r2SCAN predicts that ordered Hf$_{0.5}$Ti$_{0.5}$Ru (Fm$\bar{3}$m) has an E$_f$ of -0.82 eV/atom.
r2SCAN predicts that Mg2Pd2In (Immm) has an E$_f$ of -0.55 eV/atom.
r2SCAN gives ScPt$_2$Al (Pmmm) an E$_f$ of -1.19 eV/atom.
r2SCAN predicts that Nb2CrMn3 (R-3m) has an E$_f$ of 0.01 eV/atom.
r2SCAN predicts that Y$_2$Mn$_3$Ge$_4$ (Cmce) has an E$_f$ of -0.56 eV/atom.
r2SCAN predicts that Ca2YMg3 (P4/mmm) has an E$_f$ of -0.09 eV/atom.
r²SCAN+rVV10 predicts that Yb$_2$AsI (R$\bar{3}$m) has an E$_f$ of -1.59 eV/atom.
r2SCAN gives Na$_4$CuIn$_3$O$_8$ (C2/m) an E$_f$ of -1.65 eV/atom.
r2SCAN gives ordered MgGa$_{3.75}$Al$_{0.25}$ (P4/mmm) an E$_f$ of -0.01 eV/atom.
r²SCAN+rVV10 gives NpSnCl$_5$ (P2$_1$/m) an E$_f$ of -1.88 eV/atom.
r2SCAN predicts that bismuth antimonate (P2$_1$/c) has an E$_f$ of -1.43 eV/atom.
r²SCAN+U predicts that Rb3Li2VF8 (P-3m1) has an E$_f$ of -3.10 eV/atom.
r2SCAN gives Ti2NbAu (P4/mmm) an E$_f$ of -0.25 eV/atom.
r2SCAN gives baddeleyite-type NbON (P21/c) an E$_f$ of -1.99 eV/atom.
r2SCAN predicts that LiSc2MgHg4 (R-3m) has an E$_f$ of -0.45 eV/atom.
r2SCAN gives UP2O8I (C2/m) an E$_f$ of -2.41 eV/atom.
r2SCAN predicts that Sc$_3$Mo$_2$Si$_3$ (P6$_3$/mcm) has an E$_f$ of -0.70 eV/atom.
r2SCAN predicts that CaLa$_4$Y (P4/mmm) has an E$_f$ of 0.03 eV/atom.
r2SCAN gives Y$_3$NiRu (Pmmn) an E$_f$ of -0.28 eV/atom.
r2SCAN gives CaYMg$_6$ (Amm2) an E$_f$ of -0.06 eV/atom.
r²SCAN+U gives K3Ba2UO6 (C2/m) an E$_f$ of -2.72 eV/atom.
r²SCAN+rVV10 gives NaBiGeCl$_6$ (P4$_2$nm) an E$_f$ of -1.31 eV/atom.
r2SCAN gives TaNi$_4$Al$_5$ (P4/mmm) an E$_f$ of -0.60 eV/atom.
r2SCAN predicts that KLiCuF$_6$ (C2/m) has an E$_f$ of -2.14 eV/atom.